According to WC, a (110) slab of β-gallium mononitride (film thickness 8.1 Å) (remark: doubtful: it includes the strain energy of another functional's geometry) has a surface energy γ of 2.0 J m-2.
According to optB86b-vdW, a (001) slab of monoclinic RuNiGe2 (P21, #4) (film thickness 14.2 Å) (remark: doubtful: it includes the strain energy of another functional's geometry) has a surface energy γ of 2.1 J m-2.
According to DFT-PBE, a (010) slab of orthorhombic AlB2P2As (Imm2, #44) (film thickness 6.9 Å) (remark: doubtful: it includes the strain energy of another functional's geometry) has a surface energy γ of 0.9 J m-2.
At the rigid-ion Morse (force field) level, the (001) surface of MgSiO3 (C2/m) (22.1 Å film) shows a surface energy γ of 1.6 J m-2.
According to MACE-MPA-0 (machine-learned potential), a (110) slab of zinc-blende indium mononitride (film thickness 5.3 Å) has a surface energy γ of 1.3 J m-2.
At the MS2 level, a (10-10) slab of NiAs-type vanadium monophosphide (film thickness 8.1 Å) (remark: doubtful: it includes the strain energy of another functional's geometry) shows a surface energy γ of 1.5 J m-2.
According to DFT-PBEsol, a (100) slab of orthorhombic Rb2S3 (dirubidium trisulfide) (Cmc21, #36) (film thickness 11.0 Å) has a surface energy γ of 0.2 J m-2.
According to DFT-PBE, a (001) slab of tetragonal Hf5Te4 (I4/m, #87) (film thickness 7.6 Å) has a surface energy γ of 1.2 J m-2.
According to revPBE, a (11-20) slab of trigonal GaAl2P3 (P3m1, #156) (film thickness 3.9 Å) (remark: doubtful: it includes the strain energy of another functional's geometry) has a surface energy γ of 0.6 J m-2.
At the MACE-MPA-0 (machine-learned potential) level, the (11-20) surface of Al2NP (P3m1) (7.0 Å film) shows a surface energy γ of 0.6 J m-2.
According to DFT-PBEsol, the (11-20) surface of YGa2 (P6/mmm) (6.4 Å film) (remark: doubtful: it includes the strain energy of another functional's geometry) has a surface energy γ of 1.4 J m-2.
At the MACE-MPA-0 (machine-learned potential) level, the (010) surface of Hg5SeTe4 (Cm) (9.1 Å film) shows a surface energy γ of 0.1 J m-2.
According to DFT-PBE, a (111) slab of cubic VPt3 (Pm-3m, #221) (film thickness 6.8 Å) has a surface energy γ of 1.8 J m-2.
At the DFT-PBEsol level, the (001) surface of FeSi-type OsSi (P213) (7.2 Å film) (remark: doubtful: it includes the strain energy of another functional's geometry) shows a surface energy γ of 2.9 J m-2.
According to DFT-PBE, a (100) slab of α-anhydrous cadmium sulfate (film thickness 9.9 Å) has a surface energy γ of 0.3 J m-2.
At the DFT (LDA) level, a (11-20) slab of α-germanium(II) telluride (R3m, #160) (film thickness 16.9 Å) (remark: doubtful: it includes the strain energy of another functional's geometry) shows a surface energy γ of 0.5 J m-2.
At the AM05 level, a (001) slab of FeB-type titanium monosilicide (Pnma, #62) (film thickness 5.0 Å) (remark: doubtful: it includes the strain energy of another functional's geometry) shows a surface energy γ of 2.7 J m-2.
At the DFT-PBEsol level, a (110) slab of orthorhombic TiNbGe4 (F222, #22) (film thickness 6.5 Å) shows a surface energy γ of 1.6 J m-2.
At the DFT-PBEsol level, a (010) slab of orthorhombic TiW (Cmmm, #65) (film thickness 9.0 Å) shows a surface energy γ of 2.7 J m-2.
According to DFT-PBEsol, a (100) slab of orthorhombic CrCS (Pmn21, #31) (film thickness 4.3 Å) (remark: doubtful: the cell's symmetry or starting geometry may have kept it from a lower structure) has a surface energy γ of 1.1 J m-2.
At the SCAN level, the (110) surface of ZrCoBi (F-43m) (4.4 Å film) (remark: doubtful: it includes the strain energy of another functional's geometry) shows a surface energy γ of 1.6 J m-2.
At the DFT-PBE level, a (110) slab of tetragonal MnPdNiAl (P4mm, #99) (film thickness 8.3 Å) shows a surface energy γ of 1.4 J m-2.
At the vdW-DF-cx level, a (10-10) slab of hexagonal MgZnSe2 (P63mc, #186) (film thickness 10.6 Å) (remark: doubtful: it includes the strain energy of another functional's geometry) shows a surface energy γ of 0.7 J m-2.
According to DFT-r2SCAN, a (0001) slab of hexagonal ZnAg3 (P63/mmc, #194) (film thickness 11.6 Å) has a surface energy γ of 0.9 J m-2.